DFT results

At the r2SCAN level, Sr(OH)Cl·H2O in Cm, No. 8 shows a ρ of 2.56 g/cm^3, an energy relative to the most stable decomposition products of 23 meV per atom and a cohesive energy per atom of 4.03 eV atom⁻¹.

At the r2SCAN level, Mg2Ta7H11 in C2, No. 5 shows a ρ of 11.62 g/cm^3, a cohesive energy per atom of 4.43 eV atom⁻¹ and a DOS at the Fermi level of 0.171 per eV per atom.

At the r2SCAN level, ErPt2Sn in P63/mmc, No. 194 shows a ρ of 14.18 g/cm^3, an energy relative to the most stable decomposition products of -25 meV per atom and a DOS at the Fermi level of 0.42 per eV per atom.

At the r2SCAN level, AcCuNb2O7 in P2/m, No. 10 shows a ρ of 6.02 g/cm^3, an energy relative to the most stable decomposition products of 50 meV per atom and a cohesive energy per atom of 6.44 eV atom⁻¹.

At the r2SCAN level, Zr2N2Se in P63/mmc, No. 194 shows a ρ of 6.27 g/cm^3, an energy relative to the most stable decomposition products of -155 meV per atom and a cohesive energy per atom of 6.59 eV atom⁻¹.

At the PBE level, cubic perovskite AgMgF3 shows a ρ of 4.95 g/cm^3, an energy relative to the most stable decomposition products of 16 meV per atom and a cohesive energy per atom of 3.97 eV atom⁻¹.

At the PBE level, LiMn5Ge2 in I-42d, No. 122 shows a ρ of 7.30 g/cm^3, an energy relative to the most stable decomposition products of 55 meV per atom, a cohesive energy per atom of 3.65 eV atom⁻¹ and a DOS at the Fermi level of 0.49 per eV per atom.

According to r²SCAN+rVV10, HAsO3 (metaarsenic acid) in P1, No. 1 has a ρ of 4.45 g/cm^3 and a cohesive energy per atom of 3.98 eV atom⁻¹.

According to r2SCAN, RbNa2ScF6 in P63, No. 173 has a ρ of 3.04 g/cm^3, an energy relative to the most stable decomposition products of 54 meV per atom and a cohesive energy per atom of 4.72 eV atom⁻¹.

At the r2SCAN level, NaAl2 in Fd-3m, No. 227 shows a ρ of 2.07 g/cm^3, an energy relative to the most stable decomposition products of 39 meV per atom, a cohesive energy per atom of 2.71 eV atom⁻¹ and a DOS at the Fermi level of 0.42 per eV per atom.

According to PBE, Ba3Y2Sc2O9 in R-3, No. 148 has a ρ of 5.39 g/cm^3, an energy relative to the most stable decomposition products of -9 meV per atom and a cohesive energy per atom of 6.36 eV atom⁻¹.

At the optB86b-vdW level, H3Br3O2 in P1, No. 1 shows a ρ of 2.69 g/cm^3.

According to r2SCAN, NiSn3 in Cmce, No. 64 has a ρ of 8.08 g/cm^3, an energy relative to the most stable decomposition products of 85 meV per atom, a cohesive energy per atom of 3.63 eV atom⁻¹ and a DOS at the Fermi level of 0.37 per eV per atom.

At the r²SCAN+U level, VTcF6 in R-3 shows a ρ of 4.06 g/cm^3.

According to r²SCAN+U+rVV10, NiInCl3 in Pnma has a ρ of 4.08 g/cm^3 and an energy relative to the most stable decomposition products of 109 meV per atom.

According to r²SCAN+rVV10, SBr2 (sulfur dibromide) in Fdd2, No. 43 has a ρ of 3.37 g/cm^3, an energy relative to the most stable decomposition products of 136 meV per atom and a cohesive energy per atom of 1.92 eV atom⁻¹.

At the r2SCAN level, KLaPt2S6 in C2/m, No. 12 shows a ρ of 4.64 g/cm^3 and a cohesive energy per atom of 4.43 eV atom⁻¹.

According to PBE, SrAs2O6 in P-31m, No. 162 has a ρ of 4.76 g/cm^3, an energy relative to the most stable decomposition products of -83 meV per atom and a cohesive energy per atom of 4.67 eV atom⁻¹.

As measured, BaGeF6 (R-3m) has a density of 4.56 g/cm³. According to r2SCAN, BaGeF6 (barium hexafluorogermanate) in R-3m, No. 166 has a ρ of 4.86 g/cm^3 and a cohesive energy per atom of 4.77 eV atom⁻¹.

At the r2SCAN level, MnAg7O2 in C2/m, No. 12 shows a ρ of 9.15 g/cm^3, an energy relative to the most stable decomposition products of 42 meV per atom, a cohesive energy per atom of 3.46 eV atom⁻¹ and a DOS at the Fermi level of 0.30 per eV per atom.

At the r2SCAN level, Mg3V2O5 in P21/m shows a ρ of 4.43 g/cm^3, an energy relative to the most stable decomposition products of 21 meV per atom and a cohesive energy per atom of 5.53 eV atom⁻¹.

According to PBE, CrVO4 (chromium vanadate) in I41md, No. 109 has a ρ of 4.67 g/cm^3, a cohesive energy per atom of 5.81 eV atom⁻¹ and a DOS at the Fermi level of 0.20 per eV per atom.

According to r2SCAN, CaAgI3 in P-3m1, No. 164 has a ρ of 4.47 g/cm^3, an energy relative to the most stable decomposition products of 0 meV per atom and a cohesive energy per atom of 2.99 eV atom⁻¹.

According to PBEsol, Rb2Ni5Se5 in I4/m, No. 87 has a ρ of 5.68 g/cm^3 and a DOS at the Fermi level of 1.20 per eV per atom.

At the r2SCAN level, WRe5B2 in Amm2, No. 38 shows a ρ of 18.96 g/cm^3, an energy relative to the most stable decomposition products of 6 meV per atom, a cohesive energy per atom of 7.49 eV atom⁻¹ and a DOS at the Fermi level of 0.53 per eV per atom.

At the PBE level, HfCo3B2 in P6/mmm shows a ρ of 10.17 g/cm^3, an energy relative to the most stable decomposition products of 15 meV per atom, a cohesive energy per atom of 6.24 eV atom⁻¹ and a DOS at the Fermi level of 0.43 per eV per atom.

At the r2SCAN level, Z phase (CrNbN) (non-spin-polarized) shows a ρ of 7.92 g/cm^3, a cohesive energy per atom of 5.71 eV atom⁻¹ and a DOS at the Fermi level of 0.368 per eV per atom.

According to r2SCAN, K2AgCuSe2 in P-4m2, No. 115 has a ρ of 4.59 g/cm^3, an energy relative to the most stable decomposition products of 85 meV per atom and a cohesive energy per atom of 2.98 eV atom⁻¹.

At the r2SCAN level, NaTi2O4 in Cmcm, No. 63 shows a ρ of 4.24 g/cm^3, an energy relative to the most stable decomposition products of -17 meV per atom, a cohesive energy per atom of 6.14 eV atom⁻¹ and a DOS at the Fermi level of 0.22 per eV per atom.

According to r²SCAN+rVV10, Cs2HfI6 in Fm-3m has a ρ of 5.16 g/cm^3, an energy relative to the most stable decomposition products of -69 meV per atom and a cohesive energy per atom of 3.34 eV atom⁻¹.

At the r²SCAN+rVV10 level, PbTaO4 in Cc, No. 9 shows a ρ of 9.40 g/cm^3, an energy relative to the most stable decomposition products of 28 meV per atom and a cohesive energy per atom of 6.14 eV atom⁻¹.

According to vdW-DF-cx, TbYCl6 in P-6 has a ρ of 4.14 g/cm^3 and an energy relative to the most stable decomposition products of -11 meV per atom.